PBE+D3(BJ) gives VTaSe4 (space group P-6m2, No. 187) (NM calculation) a lattice parameter a of 3.361 Å, a length of lattice vector c of 12.42 Å, a D_calc of 7.489 g/cc and an average nearest-neighbor distance of 2.537 Å.
PBEsol+D3 predicts that CdZn5S6 (space group P3m1, No. 156) (+3% isotropic strain within the (0001) plane) has a directionally averaged hole effective mass (harmonic mean) of 0.531 m0.
GGA-PBEsol predicts that Cd4Hg2SeTe5 (space group P3m1, No. 156) (+2.4% isotropic strain within the (0001) plane) has a strain energy per atom of 8.090 meV atom⁻¹ and a mean in-plane stress (negative in compression) of 1.657 GPa.
GGA-PBEsol predicts that HfZr3S8 (space group P-43m, No. 215) (remark: without LO-TO splitting) has a top zone-centre optical mode of 381 cm-1.
r²SCAN gives ZrTiN2 (space group R-3m, No. 166) (+2% isotropic strain within the (0001) plane) a N(E) within ~0.2 eV of EF of 0.393 states/eV per atom.
GGA-PBE predicts that ZrO2 (space group P42/nmc) (-1% biaxial strain in the (001) plane) has a low-frequency dielectric constant of 61.3. Experiment gives unstrained ZrO2 (tetragonal, P42/nmc) a static permittivity of 26 (ceramic, 298 K, at 100 kHz).
GGA-PBE predicts that InAgTe2 (space group P-421m, No. 113) (+3% isotropic strain within the (100) plane) (remark: doubtful) has a N(E) within ~0.2 eV of EF of 0.313 states/eV per atom.
GGA-PBEsol predicts that TaWN2 (space group Cm) has an average volume per atom of 12.2 Å3/atom.